DFT results

Formula; Case; Method; Remark; Effective coordination number in cation layer 1 (counted from the surface, mean of both faces); Effective coordination number in cation layer 2 (counted from the surface, mean of both faces); Effective coordination number in cation layer 3 (counted from the surface, mean of both faces); Effective coordination number in cation layer 4 (counted from the surface, mean of both faces); Effective coordination number in cation layer 5 (counted from the surface, mean of both faces); Effective coordination number in cation layer 6 (counted from the surface, mean of both faces)
m-ZrO2 (001) slab in vacuum (P21/c, 12 cation layers); no adsorbates; r²SCAN+rVV10; not checked against measurements; 4.9; 6.3; 6.6; 6.7; 6.7; 6.7